Simulation summary

Task: estimate the HSE result for ZnBeTe2 [I-42d].
Answer: calculated band gap 2.78 eV

Q: What does r²SCAN give for BaZnIn3 [I-4m2]?
A: The calculated band gap is 0.00 eV.

Task: estimate the HSE result for K2EuNb2O7 [I4/mmm].
Answer: calculated band gap 0.06 eV

Task: estimate the r²SCAN result for Bi6Ti3MoO18 [P1].
Answer: calculated band gap 2.42 eV

Task: estimate the HSE result for Rb2LiYSb2 [Ibam].
Answer: calculated band gap 1.53 eV

Q: What does HSE give for CaBiTaO6 [P-31c]?
A: The calculated band gap is 3.17 eV.

Q: What does HSE give for Ag6TcCl12 [R-3]?
A: The calculated band gap is 0.20 eV.

Q: What does HSE give for Li2Pb3US6 [C2/m]?
A: The calculated band gap is 2.29 eV.

Task: estimate the HSE result for C12H8MnN2Se3Sn [P-1].
Answer: calculated band gap 2.33 eV

Task: estimate the HSE result for Fr2TlScF6 [Fm-3m].
Answer: calculated band gap 6.26 eV

Task: estimate the HSE result for Cs2Nb3O5Cl7 [C2/c].
Answer: calculated band gap 3.71 eV

Task: estimate the HSE result for Rb3TiF7 [P4/mbm].
Answer: calculated band gap 5.28 eV